formula & space group & case & functional & remark & result \\
\hline
baddeleyite-type hafnium(IV) oxide & - & Lu–vacancy defect pair (Lu_Hf–V_O), O site (3 × Hf, 2.04–2.14 Å), q = +1 & r²SCAN & - & q_Bader(O) for one atom 3.2 Å from the defect center -1.38 e; q_Bader(Hf) for one atom 3.2 Å from the defect center 2.61 e; q_Bader(O) for one atom 3.3 Å from the defect center -1.36 e; q_Bader(O) for one atom 4.1 Å from the defect center -1.36 e; q_Bader(Hf) for one atom 4.4 Å from the defect center 2.66 e; q_Bader(O) for one atom 4.5 Å from the defect center -1.34 e \\
zircon-type hafnium(IV) silicate & - & Al–P defect pair (Al_Si–P_Si), q = 0 & r²SCAN & - & q_Bader(O) for one atom 1.8 Å from the defect center -1.48 e; q_Bader(O) for one atom 1.9 Å from the defect center -1.42 e; O Bader charge (mean of 2 atoms, 2.0 Å from defect centre) -1.49 e; O Bader charge (mean of 2 atoms, 2.1 Å from defect centre) -1.42 e; Hf Bader charge (mean of 2 atoms, 2.8 Å from defect centre) 2.73 e; q_Bader(O) for one atom 3.3 Å from the defect center -1.48 e \\
rutile germanium(IV) oxide & No. 136 & F–Si defect pair (F_O–Si_Ge), charge +1, atom: O with 1 Si at 1.70 Å and 2 Ge at 1.89 Å, 1.7 Å from the defect & r²SCAN & - & ground-state Bader charge of O -1.43 e; change in O Bader charge relative to the perfect crystal -0.14 e \\
pristine (-111) facet of m-ZrO2 & - & surface O atom (bonded to 3 Zr, and to Mg of the adsorbate; 0.6 Å below the adsorbate-free surface's top heavy atom; one of 2 alike) beside intact adsorbed MgCp2, 0.75 nm⁻² coverage & r²SCAN on r²SCAN+rVV10 geometries & partly dissociated, with a bond stretched by over 18% & Bader charge on O in the ground state -1.41 e; Q_Bader of O (final state, incl. core-hole charge) -0.86 e; initial-state O 1s CLS range over like atoms (max − min) 0.29 eV \\
rhenium (Re) & No. 194 & O interstitial (O_i), energetically preferred site, O with 4 neighboring Re & r²SCAN & - & O Bader charge -1.12 e; Bader atomic volume of oxygen 7.2 Å^3 \\
hydroxylated wurtzite ZnO(0001) (5.6 bridging OH/nm²) & - & O atom (in C3H9O3Sn; bonded to C and Sn, and to Zn of the surface) of the adsorbed product of the step O-H* + Sn(OMe)4 → O-Sn(OMe)3* + MeOH, 0.92 nm⁻² coverage & r²SCAN on r²SCAN+rVV10 geometries & the slab has an unscreened polarization field; the product may have lower forms & Bader charge on O in the ground state -1.22 e; Q_Bader of O (final state, incl. core-hole charge) -0.73 e; adsorbate Bader electron gain in the core-hole state (overstates charge transfer) 0.25 \\
alpha-aluminum(III) oxide & - & Ca–Ga defect pair (Ca_Al–Ga_Al), charge -1, atom: O with 2 Al at 1.80 to 1.90 Å, 1 Ga at 1.88 Å and 1 Ca at 2.28 Å, 1.9 Å from the defect & r²SCAN & - & ground-state Bader charge of O -1.53 e; change in O Bader charge relative to the perfect crystal 0.15 e \\
hafnium zirconate (HfZrO4) & No. 7 & Ga–vacancy defect pair (Ga_Hf–V_O), polar orthorhombic phase, Hf and Zr in alternate (001) planes, charge -3, on the O site with 2 Hf at 2.04 to 2.14 Å and 1 Zr at 2.17 Å, atom: O with 1 Ga at 2.05 Å and 2 Zr at 2.05 to 2.06 Å, 2.1 Å from the defect & r²SCAN & - & ground-state Bader charge of O -1.31 e; change in O Bader charge relative to the perfect crystal 0.01 e \\
α-cristobalite SiO2(101) slab with a surface F density of 4.9 atoms/nm² & - & surface O atom (bonded to 2 Si, and to Zr of the adsorbate; 1.3 Å below the adsorbate-free surface's top heavy atom) beside reacted Zr(NMe2)4 (split into C6H18FN3Zr (with F from the slab, on O and Si) and C2H6N (on Si)), 0.61 nm⁻² coverage & r²SCAN on r²SCAN+rVV10 geometries & other products may be lower & Bader charge on O in the ground state -1.61 e; Q_Bader of O (final state, incl. core-hole charge) -0.92 e \\
Si(100)-(2×1), with one H on each dimer atom & - & O atom (in C5HCuF6O2; bonded to C and Cu; one of 2 alike) of the adsorbed product of the step Si-H* + Cu(hfac)2 → Si-Cu(hfac)* + Hhfac, coverage 0.85 per nm² & r²SCAN on r²SCAN+rVV10 geometries & the product may have lower forms & Bader charge on O in the ground state -1.17 e; initial-state O 1s CLS range over like atoms (max − min) 0.10 eV \\
beta-gallium sesquioxide & - & C–Ti defect pair (C_O–Ti_Ga), q = -1, sites: O (4 Ga at 1.87–2.07 Å) and Ga (6 O at 1.94–2.07 Å) & r²SCAN & - & O Bader charge (mean of 2 atoms, 2.2 Å from defect centre) -1.29 e; q_Bader(Ga) for one atom 2.3 Å from the defect center 1.84 e; q_Bader(O) for one atom 2.3 Å from the defect center -1.29 e; q_Bader(Ga) for one atom 2.4 Å from the defect center 1.81 e; q_Bader(O) for one atom 2.5 Å from the defect center -1.31 e; q_Bader(Ga) for one atom 2.6 Å from the defect center 1.70 e \\
bare anatase TiO2(101) & - & surface O atom (bonded to 3 Ti, and to Hf of the adsorbate; 0.8 Å below the adsorbate-free surface's top heavy atom) beside intact adsorbed HfCl4, coverage 0.86 per nm² & r²SCAN on r²SCAN+rVV10 geometries & - & Bader charge on O in the ground state -1.21 e; Q_Bader of O (final state, incl. core-hole charge) -0.79 e \\